Formula & Symmetry & System & Functional & Remark & Result \\
\hline
H$_2$* → 2 H* on CH$_2$CHCHCH$_2$-precovered Mo(110) (1.8 CH$_2$CHCHCH$_2$/nm²) & - & periodic surface cell of 1.12 square nanometres & harmonic transition-state theory on RPBE//rev-vdW-DF2 & the layer has a lower arrangement that the search missed & log10 k$_f$(200 °C) in s⁻¹ 12.3; log10 k$_f$(300 °C) in s⁻¹ 12.5; log10 k$_f$(400 °C) in s⁻¹ 12.6; common logarithm of the rate constant of the back reaction in s⁻¹ per site, at 300 °C and unit coverages 4.1; log10 of the reactive sticking coefficient at 300 °C, neglecting site blocking by the layer -0.5 \\
adsorbed Mo monomer on ML 1T-ZrS$_2$ & - & - & transition-state theory on PBEsol with r2SCAN+rVV10's prefactor & the same calculation in r2SCAN+rVV10 missed its lab check on barriers; assumes that the spin changes freely along the path & per-path rate constant for hopping in the lowest-barrier direction at 25 °C 3.6e-15 s⁻¹; per-path rate constant for hopping in the lowest-barrier direction at 100 °C 1.1e-09 s⁻¹; per-path rate constant for hopping in the lowest-barrier direction at 250 °C 0.0019 s⁻¹; per-path rate constant for hopping in the lowest-barrier direction at 400 °C 5.3 s⁻¹ \\
H at an interstitial site in amorphous In-Zn oxide (In:Zn = 1:2 at. ratio) & - & 156-atom model no. 3 & HISS + transition-state theory with r2SCAN prefactors & a learned potential made the glass; the activation energy is too high, to judge by measurements & log10 of the defect diffusion coefficient in cm²/s for charge state +1 at 100 °C -18.0; log10 of the defect diffusion coefficient in cm²/s for charge state +1 at 200 °C -14.4; log10 of the defect diffusion coefficient in cm²/s for charge state +1 at 300 °C -12.0; log10 of the defect diffusion coefficient in cm²/s for charge state +1 at 400 °C -10.3 \\
(111)-oriented aluminum with 1.2 × 10¹⁴ chlorine atoms/cm² added to its bare surface & - & recoil ejection of Cl from the surface, 0.83 nm² slab at 0 K, outermost Cl launched along the outward normal, 1 bond to substrate Al & DFT (r2SCAN) & - & chlorine–aluminum bond length to the surface before the kick 2.18 Å; atoms-in-molecules (AIM) charge on the kicked Cl before the impulse -0.83 e; mean Bader charge on the bonded Al neighbors before the kick 0.83 e \\
wurtzite zinc(II) oxide & - & complex of Zn-site Ag and a missing Zn atom, total magnetic moment 1 μB for q = 0 and 0 μB for q = -1 & hybrid DFT (HSE06) & - & (0/−) thermodynamic transition level above the valence band edge 0.73 eV; (0/−) thermodynamic transition level below the conduction band edge 1.82 eV \\
surface reaction CHCHCCCH_ads → C$_2$H$_2$_ads + CHCC_ads at the Co/Si-terminated (110) surface of CoSi$_2$ & - & - & RPBE//rev-vdW-DF2 & the surface itself rearranges & activation energy from the adsorbed reactant 1.56 eV \\
thermal ALD of Co on Co(0001) from Co(tmeda)Cl2, then O2 & - & doses: 10 Pa for 2 s then 100 Pa for 10 s, with 5 s purges, tmeda: tetramethylethylenediamine & a mean-field microkinetic model on r2SCAN+rVV10//rev-vdW-DF2 (worse than guessing on published processes) & this model missed its lab check; the model has no sink for the precursor's carbon, so any that stays limits growth; no growth of Co, with solid Co3O4 favoured; that may be false, as this functional puts deposition too far uphill & net growth per cycle (GPC) of Co at 100 °C 0.00 atoms/nm²; net growth per cycle (GPC) of Co at 300 °C 0.00 atoms/nm²; net growth per cycle (GPC) of Co at 400 °C 0.00 atoms/nm² \\
amorphous In-Ga-Zn oxide (In:Ga:Zn = 3:1:1) & - & O atom (bonded to 3 In; 2.80 Å from the defect) at an O vacancy (charge +2; the missing O was bonded to 4 In; nearest metals In at 2.2 Å, In at 2.4 Å, In at 2.5 Å, In at 2.8 Å and Zn at 3.3 Å) & HSE06 on r2SCAN geometries & such values missed their lab check; a learned potential made the glass; includes a lasting rearrangement of the glass & ¹⁷O QCC (C_Q) 5.05 MHz \\
theta-aluminium oxide & - & complex of Al-site Ga and Al-site Mg, charge 0, spin 1/2, on the Al site with 4 O at a mean 1.77 Å and the Al site with 6 O at a mean 1.93 Å, about C1 symmetry, nucleus: O with 3 Al at 1.77 to 1.87 Å, 2.65 Å from the atom with the most spin & PBEsol on HSE06 geometries & HSE06, which gave the structure, may spread the hole too far & isotropic ¹⁷O HFCC -5.81 MHz; axial component of the ¹⁷O hyperfine tensor, (A∥ − A$_{iso}$)/2 -10.2 MHz; ¹⁷O nuclear quadrupole coupling e²Qq/h 3.06 MHz; Voronoi spin population of the atom 0.063 electrons \\
wurtzite aluminum nitride & P6$_3$mc, No. 186 & complex of Al-site Ca and Al-site Zr, charge +1, spin 1/2, about C1 symmetry, nucleus: Al with 4 N at 1.85 to 1.90 Å, 1.9 Å from the atom with the most spin, the lower in isotropic coupling's size of 2 such & DD-PBE0 on HSE06 geometries & the isotropic part lacks core polarization & ²⁷Al isotropic hyperfine coupling constant -27.1 MHz; ²⁷Al anisotropic hyperfine constant b (A∥ = a + 2b) 0.78 MHz \\
attack by H$_2$O$_2$, with retention of its O–O bond, that ruptures the Sc–O bond of a Sc(OH)$_2$(H$_2$O)-OSc(OH)$_2$(H$_2$O) cluster representing Sc$_2$O$_3$ in aqueous medium & - & plus 3 explicit H2O, etchant conc. 1 M, route beginning with attachment of the incoming group to the metal & ωB97M-V/SMD//B3LYP-D4 & this method missed its lab check; the metal has fewer neighbors than in many solids, so may react far more easily than its film; the metal may hold too few waters; ωB97M-V's barriers on metals are below measured ones; forms with a further bridge, which can be much lower, were left out & largest free energy barrier at 25 °C measured from the reactants or any preceding on- or off-pathway minimum 49.5 kJ mol⁻¹; log10(k$_{Eyring}$/s⁻¹) per bond at 25 °C with 1 mol/L etchant 4.1 \\
silicon carbide & P6$_3$mc, No. 186 & WZ, [2-1-10] tension, other σ$_{ij}$ = 0 & DFT (r2SCAN) & - & length of the most stretched Si–C bond at 0% tensile strain 1.882 Å; length of the most stretched Si–C bond at 1% tensile strain 1.891 Å; length of the most stretched Si–C bond at 2.5% tensile strain 1.903 Å; length of the most stretched Si–C bond at 5% tensile strain 1.926 Å; length of the most stretched Si–C bond at 7.5% tensile strain 1.951 Å; length of the most stretched Si–C bond at 10% tensile strain 1.977 Å \\
the aqueous cleavage of the Si-C bond of SiF3-C≡CH (a cluster model of a low-k film, as made or after a plasma) by water & - & 3 further explicit waters, in pure water, associative path & LC-ωPBE-D3(BJ)/SMD//B3LYP-D4 & this method missed its lab check & ΔG(separated reactants → reactant complex) at 25 °C 20.8 kJ mol⁻¹; Gibbs energy change from the separated reactants to the first intermediate (adduct) at 25 °C -0.9 kJ mol⁻¹; ΔG(separated reactants → adduct Int2) at 25 °C -5.4 kJ mol⁻¹; Gibbs energy of the third transition state relative to the separated reactants (Si-C breaks and 2 H transfers, 25 °C) 78.7 kJ/mol; ΔG of the product complex vs. separated reactants (25 °C) -54.4 kJ mol⁻¹ \\
AlSb(110) surface without adsorbates & - & reaction Ga(C2H5)3(g) → Ga(C2H5)2* + C2H5* (dissociative adsorption; Ga(C2H5)2 goes to the Sb atom and C2H5 to the Al atom) at two bonded surface atoms (bare Al and bare Sb), 1.61 nm² simulation cell & r2SCAN+rVV10 & - & R(Ga-Sb) in the transition-state geometry, new bond 2.66 Å; R(C-Al) in the transition-state geometry, new bond 2.06 Å; d(Ga–C) at the TS (bond cleaved) 2.60 Å; lower bound on ν‡ (imaginary mode, absolute value) 42 cm^-1 \\
ditungsten nitride & I4$_1$/amd, No. 141 & - & DFT (r2SCAN) & not checked against measurements & area-normalised bulk conductance in the ballistic limit ([110] direction, 300 K) 0.869 ×10¹⁵ S/m² \\
the aqueous cleavage of the Si-C bond of Si(OH)3-CH3 (a cluster model of a low-k organosilicate) by OH⁻ & - & 1 further explicit water, etchant at 1 mol/L, associative path & PBE0-D3(BJ)/SMD//B3LYP-D4 & this method missed its lab check; the change with temperature is unreliable; B3LYP-D4 and ωB97M-V disagree, so the saddle may be misplaced; with so few waters the barrier may be far off & log10(k$_{Eyring}$/s⁻¹) per bond at 80 °C with 1 mol/L etchant -4.5 \\
clean W(110) & - & band of the antisymmetric deformation of CH3 bonded to Si and W (mixed with the umbrella of CH3 bonded to N; the higher in wavenumber of 2 such; 2 modes per cell) at the reacting site after the step SiMe3(NMe2) → SiMe3* + NMe2*, slab model with a cell area of 1.1 nm² & r2SCAN+rVV10 & such values missed their lab check in r2SCAN+rVV10; the product may have lower forms & intensity-weighted mean harmonic frequency 1456 cm^-1; harmonic frequency of the deuterated isotopologue (D replacing H) 1054 cm^-1 \\
tungsten disilicide & I4/mmm, No. 139 & hydrogen trapped by the tungsten vacancy, H at a site neighboring 1 Si & DFT (r2SCAN) & - & shortest H-Si interatomic distance 1.53 Å; distance from H to the nearest ideal W lattice site (vacant) 1.24 Å \\
wurtzite gallium(III) nitride & P6$_3$mc, No. 186 & complex of Ga-site Cd and Ga-site Sc, q = 0, S = 1/2, approximate Cs symmetry & r2SCAN on HSE06 geometries & - & combined contribution of all cadmium atoms to the net spin magnetisation 0.04 electrons; combined contribution of all gallium atoms to the net spin magnetisation -0.03 electrons; combined contribution of all nitrogen atoms to the net spin magnetisation 0.99 electrons; combined contribution of all scandium atoms to the net spin magnetisation 0.01 electrons \\
α-germanium & - & Bi–vacancy pair (E center), at the measured lattice, charge 0, spin 1/2, about Cs symmetry, nucleus: Ge with 3 Ge at 2.46 to 2.49 Å, 3.59 Å from the atom with the most spin & DD-PBE0 on HSE06 geometries & probably depends on the cell's size; sensitive to the k-mesh; rough, as it's sensitive to the k-mesh; the isotropic part lacks core polarization & ⁷³Ge isotropic HF parameter a 0.35 MHz; ⁷³Ge axial hyperfine parameter b (defined by A∥ = a + 2b) 0.43 MHz \\
amorphous InGaZnO$_4$ quenched at 270 K/ps & - & O atom (neighbours Ga at 1.82 Å (which has 4 O), Ga at 1.94 Å (5 O), Zn at 1.99 Å (4 O)), melt-quench model no. 8, without defects, 1 eV smearing, energy calibration from the experimental ZnO peak position & r2SCAN with half a core hole & not checked against measurements; a learned potential made the glass & cross section at the 1st of 4 maxima in the O K-edge NEXAFS spectrum 1.17 Mb; σ$_{peak}$ (O K-edge, 2nd of 4 peaks) 0.79 Mb; O K-edge XANES intensity at the top of peak 3 of 4 (as a cross section) 0.68 Mb; σ$_{peak}$ (O K-edge, peak 4 of 4) 0.83 Mb \\
Ge-segregated Mo(110)/Ru(0001) coincidence interface & - & solute on the most compressed Mo position, 1 solute per 1.05 nm² of interface area, 15:16 surface unit-cell matching, 24.7° relative rotation, Ru strains 3% and 0.9% & DFT (r2SCAN) & not checked against measurements; an idealized interface, with no sites tried inside the Ru & energy change on moving the solute from a substitutional site in bulk Mo to the segregation site -0.32 eV \\
HZO & Pc, No. 7 & complex of Hf-site La and O-site N, polar o-phase, (001) planes stacked Hf/Zr/Hf/Zr, q = 0, O site with 2 × d(Hf–O) of 2.12–2.24 Å and 2 × d(Zr–O) of 2.15–2.26 Å & DFT (r2SCAN) & such values missed their lab check & initial-state O 1s core-level binding energy shift relative to the pristine crystal for an atom 2.3 Å from the defect center 0.02 eV; initial-state O 1s core-level binding energy shift relative to the pristine crystal for an atom 2.4 Å from the defect center -0.19 eV; initial-state O 1s core-level shift (CLS, binding-energy scale) from the perfect lattice for one atom in the shell 2.7 Å from the defect center, ranked 3rd of the shell's 3 site classes by decreasing value -0.18 eV; initial-state ΔE$_B$(O 1s) w.r.t. perfect crystal (one atom at r = 2.7 Å from defect center, 2nd highest value of 3 site types at this r) 0.27 eV; initial-state ΔE$_B$(O 1s), defective minus perfect crystal, for a single atom 2.7 Å from the defect centre (highest signed value of 3 site types there) 2.13 eV; initial-state O 1s core-level binding energy shift relative to the pristine crystal for an atom 3.0 Å from the defect center -0.30 eV \\
C substituting for O, with H added, near the a-SiO$_2$/a-InGaZnO$_4$ interface & - & distance from interface 2 into the amorphous InGaZnO$_4$: 6.4 Å & hybrid DFT (HSE06) & one site in one model; a metastable level; includes a wider rearrangement of the stack; an unsure charge correction; its depth differs with its charge; this method missed its lab check & Fermi level above the amorphous InGaZnO$_4$ VBM at which charge states +4 and +3 have equal formation energy 1.33 eV \\